DFT results

- aqueous [Zr(HPO4)2(OH)(H2O)2]⁻, pentagonal bipyramidal, singlet, ligand bound by 4 phosphoryl O, protonated at phosphoryl O ×2; ligand, in any protonation state: phosphate: B3LYP-D4/C-PCM with 12 explicit outer waters mean bond length from Zr to the ligand's phosphoryl O 2.204 Å, mean bond length from Zr to hydroxide 1.996 Å, mean bond length from Zr to water 2.248 Å, number of hydrogen bonds donated to the outer waters 7, number of hydrogen bonds accepted from the outer waters 10